Computed values

Calculations on Ba2TiSnO6 (Fm-3m) (temperature: 600, bands: hse06, doping: 21) with Boltzmann transport at a constant relaxation time (r²SCAN's bands fitted to HSE06's, with spin-orbit coupling) yield an n-type Seebeck coefficient S (CRTA, n = 10²¹ cm⁻³, T = 600 K) of -230 μV/K, an electron conductivity effective mass at n = 10²¹ cm⁻³ and 600 K of 2.22 m₀, a Nv*K* (n-type, n = 10²¹ cm⁻³, T = 600 K) of 4.6, a maximum n-type power factor at 600 K (τ = 10 fs) of 66.8 μW/(cm K²), a best-axis power factor S²σ at optimal electron doping at 600 K for a relaxation time of 10 fs of 66.8 μW/(cm K²) and a ratio of the maximum n-type power factor along the best axis to the worst-axis power factor at the same carrier concentration and 600 K of 1.0.
With a constant relaxation time in r²SCAN with spin-orbit coupling, we obtain for rhombohedral Sb2Te3 (R-3m) (temperature: 600, doping: 21) an n-type Seebeck coefficient S (CRTA, n = 10²¹ cm⁻³, T = 600 K) of -87 μV/K and a Seebeck coefficient at 600 K and a hole concentration of 10²¹ cm⁻³ in the constant relaxation time approximation of 61 μV/K.
With a constant relaxation time in r²SCAN with spin-orbit coupling, we obtain for RbLi3TiSe4 (P-43m) (temperature: 600, doping: 21) an n-type Seebeck coefficient S (CRTA, n = 10²¹ cm⁻³, T = 600 K) of -169 μV/K and a Seebeck coefficient at 600 K and a hole concentration of 10²¹ cm⁻³ in the constant relaxation time approximation of 168 μV/K.